Computed values

Ta3Ru3Ga2 (R3m, rhombohedral) by GGA-PBEsol -> DOS within ~0.2 eV of EF 0.657 states/eV per atom
ZnGa3 (P4/mmm, tetragonal), +1% uniaxial strain along [110] by AM05 -> DOS within ~0.2 eV of EF 0.398 states/eV per atom, mean magnitude of the group velocity on the Fermi surface 11.82 10⁵ m/s
CuO2 (R-3m) by rev-vdW-DF2 -> DOS within ~0.2 eV of EF 0.927 states/eV per atom, mean magnitude of the group velocity on the Fermi surface 2.198 10⁵ m/s
MnAl (P4/mmm, tetragonal), -0.75% uniaxial strain along [001] by GGA-PBEsol -> DOS within ~0.2 eV of EF 0.540 states/eV per atom, mean magnitude of the group velocity on the Fermi surface 4.650 10⁵ m/s, spin polarization near the Fermi level -40.27 %, maximum atom-resolved spin moment 2.259 μB, E_strained − E_unstrained 0.209 meV per atom, uniaxial stress σ (positive in tension) -0.529 GPa; vs experiment: unstrained MnAl (τ, P4/mmm): ordered moment 1.94 μB (for Mn)